Simulation summary

HSE06 + transition-state theory with a kT/h prefactor gives an O vacancy near the interface of amorphous SiO2 on amorphous InGaZnO4 (6.4 Å into the amorphous InGaZnO4 from interface 1, total charge +1, reaction: H in the O vacancy → the vacancy + H on a nearby anion) (remark: one path at one site in one model; not checked against measurements) a base-10 logarithm of the zero-point-corrected forward rate in s⁻¹ at 125 °C of -0.7, a base-10 logarithm of the zero-point-corrected forward rate in s⁻¹ at 400 °C of 5.1, a log10(k_reverse [s⁻¹]) at 125 °C, incl. ZPE of 1.9 and a log10(k_reverse [s⁻¹]) at 400 °C, incl. ZPE of 6.7.
r2SCAN+rVV10 gives the reaction O-H* + Sb(OEt)3 → O-Sb(OEt)2* + EtOH (first ligand exchange) on hydroxylated α-cristobalite SiO2(101) with 4.9 single silanols per nm² (surface cell area 1.63 nm²) a R(H-O) in the transition-state geometry, new bond of 1.09 Å, a R(Sb-O) in the transition-state geometry, new bond of 2.34 Å, a transition-state interatomic distance of the O–H bond broken in the reaction of 1.36 Å, a transition-state interatomic distance of the Sb–O bond broken in the reaction of 2.20 Å and a lower bound on ν_imag at the transition state of 271 cm^-1.
HSE06 on r2SCAN geometries predicts that an In atom (bonded to 5 O; to 6 O without the defect; 2.70 Å from the defect) at an O vacancy (charge 0; the missing O was bonded to 2 In and 1 Ga; nearest metals Ga at 1.8 Å, In at 1.8 Å, In at 2.7 Å, Ga at 2.9 Å and Zn at 3.3 Å) in InGaZnO4 in a low-density amorphous state at 5.53 g/cm³ (remark: such values missed their lab check, which had only other elements; a learned potential made the glass) has a ¹¹⁵In quadrupolar coupling constant C_Q of 249 MHz.
ωB97X-D3(BJ) predicts that the transition state of the gas-phase reaction CoCp2 + Si(NH2)4 → Co(NHSi(NH2)3)Cp + CpH (doublet path; second reactant: a molecular model of an amino group; surface modeled: silicon nitride) (remark: another of the model's groups binds in the highest saddle, which may lie too low) has a fragment spin population of reactant 1 of 1.00.
DFT (PBEsol) predicts that the point defect Sn_i in orthorhombic HfO2 (Pca21, no. 29) (most stable configuration on the diffusion path) (remark: depends on the cell's size; not checked against measurements) has a charge-state +4 relaxation volume, Fermi level pinned to the valence band edge of 27.7 Å³ and a ΔV_rel (q = +4, EF = EC) of 35.0 Å³.
transition-state theory on ωB97M-V//PBE0-D3(BJ) predicts that the gas-phase reaction InCl2(NEt2) → InHCl2 + EtN=CHMe (remark: not checked against measurements) has a log10 of the high-pressure-limit unimolecular rate constant k∞ in s⁻¹ at 200 °C of -3.2, a log10 of the high-pressure-limit unimolecular rate constant k∞ in s⁻¹ at 300 °C of -0.4 and a log10 of the high-pressure-limit unimolecular rate constant k∞ in s⁻¹ at 400 °C of 1.6.
PBE0-D3(BJ)//ωB97X-D3(BJ) gives dissociative electron attachment to gas-phase SiH(SH) forming SH⁻ and SiH (remark: not checked against measurements) a thermochemical onset at 0 K of 1.62 eV.
ωB97X-D3(BJ) predicts that the product complex of the gas-phase ligand exchange SiH3N(CH3)2 + Al(CH3)3 → SiH2(CH3)(N(CH3)2) + AlH(CH3)2 (spin-zero state) has a r_Al–H (bond formed during the reaction) of 1.62 Å and a Mayer bond order (MBO) of the Al–H bond created during the reaction of 0.92.
r2SCAN + Landauer transport gives a junction of two C11b MoSi2(110) leads separated by 7 atomic planes of N-terminated NaCl-type TaN(111) (written from the bottom layer up, lattice-matched with 3:7:3 surface cells, strains up to 3.3%, close-packed rows misoriented by 19° at the lower interface and 19° at the upper) (remark: this method missed its lab check on sharp joins of pure metals; an idealized interface; sensitive to the cell, as the crystal has few channels) a resistance-area product of 50.5 fΩ m², an average electron reflection coefficient of 85.3 % and an area-normalized Landauer conductance of 0.01689 ×10¹⁵ S/m².
RPBE//rev-vdW-DF2 predicts that BH2F(a) → BH2(a) + F(a) on the Ru(0001) facet (remark: not checked against measurements; a bond is so stretched that an adsorbate may be little more than its pieces) has a ΔE_rxn (species adsorbed separately) of 1.10 eV.
PBEsol ΔSCF on HSE06 geometries gives a Si atom (bonded to 1 H at 1.48 Å and 3 Si at 2.33 to 2.38 Å; 0.6 Å into the Si from the Si/SiO2 interface at the channel's lower face) in a stack of Al-doped HfO2/SiO2 gate stack on Si(001) (remark: atoms' shifts narrowly missed their lab check; one small model of the interface; the frozen core made Si's shifts 12% too large in test molecules) a Si 2p BE shift (reference: mean Si⁰ peak position inside the Si layer) of -0.09 eV, a Si 2p XPS shift (initial-state part, referenced to the average peak position inside the Si) of -0.32 eV and a screening contribution to the Si 2p binding energy shift relative to the average in the interior of the Si layer of 0.23 eV.
ωB97X-D3(BJ) predicts that the product complex of the vapor-phase ligand redistribution MoO2Cl2 + AlH(CH3)2 → MoH(O)2Cl + Al(CH3)2Cl (spin-zero state) has a r_Al–Cl (bond formed during the reaction) of 2.36 Å and a Mayer bond order (MBO) of the Al–Cl bond created during the reaction of 0.45.
r2SCAN+rVV10 predicts that 5-layer WS2 with AbA BcB AbA BaB AbA stacking (bottom-up stacking notation, uppercase anions) (remark: not checked against measurements) has a conduction-band minimum (CBM) located 0.53 of the way from Γ to K, measured from the upper-surface vacuum level of -4.075 eV, a layer-resolved CBM weight (layer 1, numbered bottom to top) of 4 %, a layer-resolved CBM weight (layer 2, numbered bottom to top) of 12 %, a layer-resolved CBM weight (layer 3, numbered bottom to top) of 33 %, a layer-resolved CBM weight (layer 4, numbered bottom to top) of 37 % and a layer-resolved CBM weight (layer 5, numbered bottom to top) of 15 %.
PBEsol ΔSCF on r2SCAN+rVV10 geometries gives a Cl atom (in Cl3OW; bonded to W, and to Ru of the surface) of reacted WOCl4 (split into Cl3OW (on Al and Ru) and Cl (on Al and Ru)) on bare (110) face of RuAl (adsorption density 1.00 nm⁻²) (remark: not checked against measurements; other products may be lower) a chemical shift of the chlorine 2p3/2 binding energy relative to chlorine bonded to tungsten in WOCl4 vapour, corrected by adding the work function of the adsorbate-free surface of -2.01 eV.
harmonic transition-state theory on rev-vdW-DF2 gives cyclo[CCCHCHCHCH]_ad → CHCHCHCHCC_ad on the (111) surface of Mo (remark: this method missed its lab check on barriers) a log10 of the forward rate constant in s⁻¹ at 200 °C of 6.5, a log10 of the forward rate constant in s⁻¹ at 300 °C of 7.6, a log10 of the forward rate constant in s⁻¹ at 400 °C of 8.4 and a 300 °C reverse rate constant, log10(k/s⁻¹) of 5.2.
RPBE//rev-vdW-DF2 predicts that the reaction HCO* → CO* + H* on Al-terminated θ-CuAl2(001) (remark: not checked against measurements) has a ΔE_rxn (species adsorbed separately) of 1.35 eV.
r2SCAN-D4/SMD//B3LYP-D4 with no outer waters and a literature proton hydration energy predicts that the dissociation step [Ca(HO2)(H2O)6]⁺ = [Ca(HO2)(OH)(H2O)5] + H⁺ (aqueous) (ligand, in any protonation state: peroxide) (remark: the same calculation in ωB97M-V/SMD missed its lab check; the method's mean absolute error on like measurements is 4.0 log units) has a pKa value at 25 °C of 16.3.
rev-vdW-DF2//r2SCAN+rVV10 gives the reaction [C4H9O3P]H* + MoCl5 → [C4H9O3P]MoCl4* + HCl at a full inhibitor layer of butylphosphonic acid (bound by BuPO3H2 + H* → PC4H10O3* + H2; 5.1 per nm²) on Si(100)-(2×1):H with one H per dimer atom (1.18 nm² surface unit cell) (remark: not checked against measurements; from a constrained structure, not a true saddle; its electronic state is in doubt; the true top may be higher) a TS energy relative to separated reactants of 2.18 eV and an activation energy Ea referenced to the adsorbed state of 2.76 eV.
PBEsol on HSE06 geometries gives the point defect Ti_Ga in alpha-GaN (charge 0, spin 1/2, about Cs symmetry, nucleus: Ga with 4 N at 1.94 to 1.96 Å, 3.16 Å from the atom with the most spin, mean of 2 alike) (remark: the isotropic part lacks core polarization) a gallium-69 contact hyperfine constant of 67.5 MHz and a Ga-69 dipolar hyperfine constant A_dip (A∥ = A_iso + 2A_dip) of 1.28 MHz.
ωB97M-V//ωB97X-D3(BJ) predicts that gaseous PHBr2 (name: dibromophosphine) has a Br 4p character of the orbital vacated on vertical ionization of 54 %, a P 3p character of the orbital vacated on vertical ionization of 29 %, a P 3s character of the orbital vacated on vertical ionization of 11 %, a H 1s character of the orbital vacated on vertical ionization of 5 % and a r_rms (ionized orbital, vertical ionization) of 2.0 Å.
HSE06 on r2SCAN geometries predicts that an O atom (bonded to 2 Ga and 2 Zn; 3.26 Å from the defect) at an O vacancy holding two H (charge +2; as one H on metal and a hydroxyl; the missing O was bonded to 1 Ga and 3 Zn; nearest metals Ga at 1.9 Å, Zn at 1.9 Å, Zn at 2.1 Å, Zn at 2.8 Å and Zn at 3.3 Å) in a-Ga-Zn-O (cation ratio Ga:Zn = 1:2) (remark: such values missed their lab check; a learned potential made the glass) has a nuclear quadrupole coupling constant C_Q of ¹⁷O of 1.99 MHz.
DFT (PBEsol) gives randomly distributed C_N substitutional defects in trigonal Ta2N (P-3m1, no. 164) (c = 6.1/100 per lattice site, or 18% relative to N sites only) a mass per unit volume of 15.7 g/cm³ and a volume change relative to the perfect crystal with the same number of lattice sites (uncertainty at least 0.5 percentage points) of 0.5 %.
rev-vdW-DF2 gives an ordered monolayer of the thiol C11H24S (R-SH → RS* + ½ H2, R = undecyl) on bare Pt(111) (3.75 molecules per nm², 1 per cell) (remark: this kind of calculation missed its lab check; such changes were mostly too negative) a work function change upon coating of -2.07 eV.
DFT (r2SCAN) gives cubic Cu (Fm-3m, no. 225) (under [110] uniaxial tensile stress) (remark: this method missed its lab check) an ideal tensile strength (first maximum of the true stress) of 5.41 GPa and a normalised ideal strength σid/E of 0.034.